{"formula": "Zn5Se3Te2", "sg": "R3m", "xc": "Stillinger-Weber (force field)", "bulk modulus [GPa]": 75}
{"formula": "CaPbMo2O8", "sg": "I-4", "xc": "r2SCAN", "bulk modulus [GPa]": 79}
{"formula": "Zr2Nb2Fe4AsP3", "sg": "Pm", "xc": "PET-OMat-S (machine-learned potential)", "bulk modulus [GPa]": 208}
{"formula": "Hf2MnO3", "sg": "P-62c", "xc": "PET-OMat-S (machine-learned potential)", "bulk modulus [GPa]": 179}
{"formula": "InGaAlP3", "sg": "Cmc21", "xc": "PBEsol", "bulk modulus [GPa]": 79}
{"formula": "TiP4", "sg": "C2/c", "xc": "MACE-MPA-0 (machine-learned potential)", "bulk modulus [GPa]": 93}
{"formula": "Mg6IrZn", "sg": "I4/mmm", "xc": "PBEsol", "bulk modulus [GPa]": 57}
{"formula": "Hf2Ti2Ni4SiGe3", "sg": "Cm", "xc": "SevenNet-l3i5 (machine-learned potential)", "bulk modulus [GPa]": 150}
{"formula": "Ni6Ge2Si", "sg": "P-62m", "xc": "PBEsol", "bulk modulus [GPa]": 187}
{"formula": "RhCoZnSn", "sg": "F-43m", "xc": "MACE-MPA-0 (machine-learned potential)", "bulk modulus [GPa]": 159}
{"formula": "Ca2CuAu", "sg": "Cmmm", "xc": "HSE06", "bulk modulus [GPa]": 40}
{"formula": "Ga2Al2P3As", "sg": "Cmm2", "xc": "PBEsol", "bulk modulus [GPa]": 82}